* IrTiGe (space group #187): PBEsol+DMFT largest screened d-shell local moment in the paramagnetic phase 0.206 μB, max. d-shell μ_inst 1.617 μB, quasiparticle mass enhancement 1.165
* Al3Rh2Mn (space group #123): PET-OMat-S (machine-learned potential) B_0 151 GPa
* TaP (space group #109), Zr_Ta center, 1 in 18: r²SCAN cell parameter a 3.331 Å, average distance from the dopant site to its 6 nearest neighbors 2.583 Å, per-atom volume change ΔV/V_0 0.846 %
* CuIr (space group #129): GGA-PBEsol density of states N(E) averaged over approximately E_F ± 0.2 eV 0.716 states/eV per atom, average Fermi velocity 3.478 10⁵ m/s, shear modulus (VRH average) 116.9 GPa, E_Hill 302.8 GPa, second-order elastic constant C11 441.4 GPa, second-order elastic constant C12 166.4 GPa